DFT results

Calculations on a Ge dopant on a Zr site (Ge$_\text{Zr}$) in ZrSi$_2$ (zirconium disilicide) (Cmcm) with RPBE + defect scattering theory (remark: not checked against measurements) yield an orientationally averaged specific residual resistivity (dilute limit) of 20.2 μΩ cm per at.%.
With harmonic transition-state theory on RPBE//rev-vdW-DF2, we obtain for *SiClI$_3$ → *SiI$_3$ + *Cl on TaSi$_2$(10$\bar{1}$2) (Si-terminated) (remark: the path may rise further; only an estimate, as no saddle converged; further bonds break past the saddle) a log10 k$_b$ (s⁻¹ per site, unit coverages) at 300 °C of 0.6 and a log10 of the reaction probability per incident gas molecule at 300 °C of -11.6.
With r²SCAN+rVV10, we obtain for one He atom in non-crystalline HfO$_2$ (remark: not checked against measurements; a learned potential made the glass; in some cells the top is approximate, as no saddle converged) an energy barrier for permeation from the gas phase to the highest saddle point on the most favourable path through the glass, median across 5 simulation cells of 1.97 eV, a permeation activation energy E$_P$ including zero-point energy (highest point of the easiest path across the glass, gas-phase reference, 5-cell median) of 2.05 eV, a median diffusion barrier over 5 cells (highest point on the lowest-barrier path through the glass, relative to the lowest-energy site) of 1.59 eV and an E$_{diff}$ incl. ZPE (top of easiest path through the glass vs. lowest site, median of 5 cells) of 1.62 eV.
Calculations on the aqueous-phase conversion of Sn(OH)$_3$(OIn(OH)$_2$(H$_2$O)) and H$_3$PO$_4$ into P(O)(OH)$_2$(OIn(OH)$_2$(H$_2$O)) and Sn(OH)$_4$ (undissociated molecules at 1 mol/L in pure water, no explicit solvent) with r²SCAN-D4/SMD//B3LYP-D4 (remark: checked against only a few measurements) yield a Gibbs free energy change for the reaction at 25 °C of -43.3 kJ mol⁻¹.
Calculations on a surface Al atom (bonded to H and 6 Al; 0.4 Å above the adsorbate-free surface's top heavy atom) beside reacted HCl (split into Cl (on Al) and H (on Al)) on bare Al(111) (coverage 0.91 per nm²) with r²SCAN ΔSCF on r²SCAN+rVV10 geometries (remark: its lab check passed, but had no case like this; other products may be lower) yield an Al 2p3/2 core-level binding energy (CLBE, Fermi-level reference, aligned to one measured peak) of 72.42 eV, a XPS chemical shift of Al 2p3/2 from the substrate component of -0.24 eV, a ΔBE_initial(Al 2p3/2) vs. substrate peak of -0.31 eV and a final-state (screening) contribution to the Al 2p3/2 binding energy shift from the substrate line of 0.07 eV.
With HSE06 on r²SCAN geometries, we obtain for a Ga atom (bonded to 4 O; 3.25 Å from the defect) at interstitial H (charge -1; as H on metal; nearest metals Ga at 1.5 Å, Ga at 2.0 Å, Ga at 3.2 Å, Zn at 3.3 Å and Ga at 3.6 Å) in amorphous gallium-zinc oxide (5:1 Ga:Zn) (remark: such values missed their lab check; a learned potential made the glass; usually not the lowest form at this charge; includes a lasting rearrangement of the glass) a ⁷¹Ga C_Q of -25.9 MHz.
Calculations on the protonolysis reaction WCl$_5$ + CH$_3$CH(CH$_3$)OH → W(CH$_3$CH(CH$_3$)O)Cl$_4$ + HCl in the gas phase with PBE0-D3(BJ)//ωB97X-D3(BJ) (remark: the same calculation in ωB97M-V missed its lab check on activation energies; strong spin-orbit coupling is left out) yield a ΔH‡(298 K) relative to separated reactants on the doublet surface of -22.3 kJ mol⁻¹.
Calculations on a single gas-phase pair of neutral Ca and Ge atoms (lowest electronic state found, head-on collision, by centre-of-mass energy) with scalar-relativistic LDA (remark: not checked against measurements) yield a turning-point distance for a collision energy of 1 eV of 1.966 Å, a turning-point distance for a collision energy of 3 eV of 1.793 Å, a turning-point distance for a collision energy of 10 eV of 1.539 Å, a turning-point distance for a collision energy of 30 eV of 1.286 Å, a turning-point distance for a collision energy of 100 eV of 1.006 Å and a turning-point distance for a collision energy of 300 eV of 0.748 Å.